{"formula": "Sb-substituted 3C-SiC (F-43m, 0.926% of the C sublattice, dopant concentration 4.5×10²⁰ cm⁻³)", "case": "non-SOC calculation, ordered array of neutral impurities, host at its undoped r2SCAN lattice constants", "xc": "TASK on r2SCAN geometries", "remark": "not checked against measurements", "M_rms·V_cell for dopant scattering of electrons (q = 1.44 Å⁻¹, states 0.00 eV from E_c) [eV Å³]": 160}
{"formula": "3C-SiC:Sn (F-43m, [Sn] = 1.5×10²¹ cm⁻³, 3.12% of C sites)", "case": "non-SOC calculation, ordered array of neutral impurities, host at its undoped r2SCAN lattice constants", "xc": "TASK on r2SCAN geometries", "remark": "not checked against measurements", "M_rms·V_cell for dopant scattering of electrons (q = 1.44 Å⁻¹, states 0.00 eV from E_c) [eV Å³]": 110}
{"formula": "GaN (P63mc) with Si on 2.78% of the Ga sites (1.2×10²¹ cm⁻³)", "case": "periodic array of neutral dopants, at the undoped r2SCAN lattice, no spin-orbit coupling", "xc": "HSE06 on r2SCAN geometries", "remark": "not checked against measurements", "M_rms·V_cell for dopant scattering of electrons (q = 0.61 Å⁻¹, states 1.21 eV from E_c) [eV Å³]": 32}
{"formula": "β-Ga2O3 (C2/m) with In on 2.5% of the Ga sites (9.5×10²⁰ cm⁻³)", "case": "periodic array of neutral dopants, site beside 6 O, at the undoped r2SCAN lattice, no spin-orbit coupling", "xc": "HSE06 on r2SCAN geometries", "remark": "not checked against measurements", "M_rms·V_cell for dopant scattering of electrons (q = 0.67 Å⁻¹, states 1.19 eV from E_c) [eV Å³]": 16}
{"formula": "germanium (space group Fd-3m) with a substitutional phosphorus concentration of 1.4×10²¹ atoms/cm³ (3.12 at.%)", "case": "periodically repeated neutral dopants, lattice constants fixed at the undoped r2SCAN values, no SOC, L-point conduction band edge", "xc": "TASK on r2SCAN geometries", "remark": "not checked against measurements", "M_rms·V_cell for dopant scattering of electrons (q = 1.11 Å⁻¹, states 0.03 eV from E_c) [eV Å³]": 44}
{"formula": "InP:Se (F-43m, N_Se = 7.3×10²⁰ cm⁻³, 3.7% of P sites)", "case": "ordered neutral dopants, r2SCAN+rVV10 lattice parameters of the pristine host, spin-orbit coupling neglected", "xc": "TASK on r2SCAN geometries", "remark": "not checked against measurements", "M_rms·V_cell for dopant scattering of electrons (q = 0.62 Å⁻¹, states 0.83 eV from E_c) [eV Å³]": 83}
{"formula": "Ta-substituted SnO₂ (P42/mnm, Sn-site dopant fraction x = 4.17%, N_Ta = 1.1×10²¹ cm⁻³)", "case": "non-SOC calculation, ordered array of neutral impurities, host at its undoped r2SCAN lattice constants", "xc": "HSE06 on r2SCAN geometries", "remark": "not checked against measurements", "M_rms·V_cell for dopant scattering of electrons (q = 0.65 Å⁻¹, states 1.50 eV from E_c) [eV Å³]": 72}
{"formula": "InGaZnO₄ in the R3m structure with 25% Lu occupancy of the Ga positions (dopant density 3.1×10²¹ cm⁻³)", "case": "host crystal with unmixed Ga and Zn layers at its undoped r2SCAN lattice constants, regularly spaced neutral dopants, without spin-orbit effects", "xc": "r2SCAN", "remark": "not checked against measurements", "M_rms·V_cell for dopant scattering of electrons (q = 1.12 Å⁻¹, states 2.69 eV from E_c) [eV Å³]": 67}